DFT results

Q: What does GGA-PBE give for a neutral missing Ge atom (V$_{\mathrm{Ge}}$) in alpha-quartz GeO$_{2}$ (27-atom simulation cell)?
A: The mean outward relaxation of the nearest neighbours around the defect is -0.232 Å and the max. displacement of host atoms is 0.609 Å.

Q: What does GGA-PBEsol give for a neutral Si-on-N antisite defect (Si$_{\mathrm{N}}$) (next to 1 Ge and 3 Si) in Ge1 N4 Si2 (#74) (28-atom simulation cell)?
A: The mean outward relaxation of the nearest neighbours around the defect is 0.219 Å and the max. displacement of host atoms is 0.466 Å.

Q: What does GGA-PBE give for a neutral In vacancy (8-fold site) in Ni3In2S2 (R-3m) (28-atom cell)?
A: The mean outward relaxation of the nearest neighbours around the defect is 0.047 Å and the max. displacement of host atoms is 0.063 Å.

Task: estimate the GGA-PBEsol result for a neutral missing Ta atom (V$_{\mathrm{Ta}}$) in N5 Nb3 Ta2 (#187) (40-atom simulation cell).
Answer: mean outward relaxation of the nearest neighbours around the defect 0.075 Å and max. displacement of host atoms 0.153 Å

Task: estimate the GGA-PBEsol result for a neutral missing As atom (V$_{\mathrm{As}}$) (next to 1 Al and 3 Ga) in Al2 As2 Ga1 P1 (#156) (24-atom simulation cell).
Answer: mean outward relaxation of the nearest neighbours around the defect -0.177 Å and max. displacement of host atoms 0.447 Å

Task: estimate the PBE+D3(BJ) result for a neutral missing Mo atom (V$_{\mathrm{Mo}}$) in Mo1 S2 Se2 Ta1 (#156) (24-atom simulation cell).
Answer: mean outward relaxation of the nearest neighbours around the defect -0.002 Å and max. displacement of host atoms 0.126 Å

Q: What does LDA give for a neutral missing O atom (V$_{\mathrm{O}}$) (next to 3 Al and 1 Ga) in Al2 Ga1 In1 O6 (#8) (30-atom simulation cell)?
A: The mean outward relaxation of the nearest neighbours around the defect is -0.069 Å and the max. displacement of host atoms is 0.853 Å.

Q: What does GGA-PBE give for a neutral Al-on-Ga antisite defect (Al$_{\mathrm{Ga}}$) (site 2 of 3) in Al1 Ga3 In2 N6 (#8) (36-atom simulation cell)?
A: The mean outward relaxation of the nearest neighbours around the defect is -0.053 Å and the max. displacement of host atoms is 0.056 Å.